Al2GaPAs2 (Imm2), (010) surface, 11.9 Å film | PBEsol | ionization energy: 5.28 eV
CaLaAgTe3 (P21/m), (010) surface, 6.5 Å film | HSE06 | ionization energy: 4.93 eV
(11-20)-oriented trigonal AlInAsSb surface (P3m1, No. 156), 8.6 Å thin film | HSE06 | ionization energy: 5.35 eV
GeSiS3 (P21/c), sheet, 2 layers | r²SCAN | ionization energy: 6.06 eV
(100)-oriented stannite HgCu2GeTe4 surface, 12.3 Å thin film | HSE06 | ionization energy: 4.96 eV
ilmenite-type TiSnO3 (R-3, No. 148), two-dimensional structure, 1L | LDA | ionization energy: 5.50 eV
(110)-oriented cubic TaTlF6 surface (Fm-3m, No. 225), 10.0 Å thin film | HISS | ionization energy: 9.25 eV
antifluorite Mg2Ge (Fm-3m), (110) surface, 6.7 Å film | rSCAN | ionization energy: 4.20 eV